First-principles data

compound	case	theory	remark	result
Al/W(110) (bcc) with one Al adatom per cell	slab supercell with a 114 Å² surface area per side	LAK + Boltzmann transport	the same calculation in r2SCAN missed its lab check	1 − p, with p the Fuchs specularity parameter (0 for specular reflection) 0.306; ⟨Δρ·d⟩ per surface, average over current directions, thick film 5.00 μΩ cm nm; resistivity increase due to surface scattering times film thickness, per surface, for thick films carrying current along [001] 6.68 μΩ cm nm; resistivity increase due to surface scattering times film thickness, per surface, for thick films carrying current along [11̄0] 3.31 μΩ cm nm; diffuse scattering cross section per defect 31.6 Å²; Δ(ρd) at 1 defect/nm², relative to the clean surface 5.16 μΩ cm nm
bcc Mo(111) roughened by 0.5 monolayer of its own atoms on random lattice sites	ensemble average over 2 supercells, each 155 Å² in surface area	LAK + Boltzmann transport	the same calculation in r2SCAN missed its lab check	1 − p, with p the Fuchs specularity parameter (0 for specular reflection) 0.856; dρ/d(1/t) per surface in the thick-film limit 10.18 μΩ cm nm
clean, flat (111) facet of CsCl-structured RuAl with Ru termination	primitive surface unit cell	LAK + Boltzmann transport	the same calculation in r2SCAN missed its lab check on pure metals; a lower electronic state was found but not used	1 − p, with p the Fuchs specularity parameter (0 for specular reflection) 0.784; dρ/d(1/t) per surface in the thick-film limit 9.22 μΩ cm nm; degree of diffuse electron scattering 1 - p without relaxation (0 when purely specular) 0.764; (ρ_film − ρ0)·t/2 for a thick film with two identical, totally diffuse surfaces 11.76 μΩ cm nm
fcc Al(111) with a Cl coverage of 3.6 atoms/nm², randomly deposited and annealed	ensemble average over 2 supercells, each 111 Å² in surface area	LAK + Boltzmann transport	the same calculation in r2SCAN missed its lab check	1 − p, with p the Fuchs specularity parameter (0 for specular reflection) 0.643; dρ/d(1/t) per surface in the thick-film limit 6.22 μΩ cm nm
CsCl-type RhAl(110) roughened by a compact island of about half a monolayer of its own atoms	slab supercell with a 100 Å² surface area per side	PBEsol + Boltzmann transport	the same calculation in r2SCAN missed its lab check on pure metals; a wider cell would probably scatter more	1 − p, with p the Fuchs specularity parameter (0 for specular reflection) 0.533; ⟨Δρ·d⟩ per surface, average over current directions, thick film 14.77 μΩ cm nm; resistivity increase due to surface scattering times film thickness, per surface, for thick films carrying current along [001] 21.25 μΩ cm nm; resistivity increase due to surface scattering times film thickness, per surface, for thick films carrying current along [11̄0] 8.35 μΩ cm nm
clean, flat (100) facet of MnP-structured RhSi with Si termination	cleavage plane chosen to leave the surface layer 1.01 Å above the adjacent (Rh) layer, primitive (1×1) cell	r²SCAN + Boltzmann transport	this method missed its lab check on pure metals	1 − p, with p the Fuchs specularity parameter (0 for specular reflection) 0.229; ⟨Δρ·d⟩ per surface, average over current directions, thick film 5.57 μΩ cm nm; resistivity increase due to surface scattering times film thickness, per surface, for thick films carrying current along [010] 2.11 μΩ cm nm; resistivity increase due to surface scattering times film thickness, per surface, for thick films carrying current along [001] 9.03 μΩ cm nm; degree of diffuse electron scattering 1 - p without relaxation (0 when purely specular) 0.154; (ρ_film − ρ0)·t/2 for a thick film with two identical, totally diffuse surfaces 24.26 μΩ cm nm
CoSi₂(110) (CaF2 structure) with 1 Cl_ads per cell	slab supercell with a 120 Å² surface area per side	r²SCAN + Boltzmann transport	this method missed its lab check on pure metals; the bare face reconstructs in this cell	1 − p, with p the Fuchs specularity parameter (0 for specular reflection) 0.520; ⟨Δρ·d⟩ per surface, average over current directions, thick film 9.02 μΩ cm nm; resistivity increase due to surface scattering times film thickness, per surface, for thick films carrying current along [11̄0] 7.64 μΩ cm nm; resistivity increase due to surface scattering times film thickness, per surface, for thick films carrying current along [001] 10.46 μΩ cm nm; diffuse scattering cross section per defect 26.4 Å²; Δ(ρd) at 1 defect/nm², relative to the clean surface 4.58 μΩ cm nm
fluorite AuAl2(110) with 16.3 O atoms per nm², deposited at random and annealed	ensemble average over 2 supercells, each 153 Å² in surface area	r²SCAN + Boltzmann transport	this method missed its lab check on pure metals; the bare face reconstructs in this cell	1 − p, with p the Fuchs specularity parameter (0 for specular reflection) 0.906; ⟨Δρ·d⟩ per surface, average over current directions, thick film 16.08 μΩ cm nm; resistivity increase due to surface scattering times film thickness, per surface, for thick films carrying current along [11̄0] 16.35 μΩ cm nm; resistivity increase due to surface scattering times film thickness, per surface, for thick films carrying current along [001] 15.82 μΩ cm nm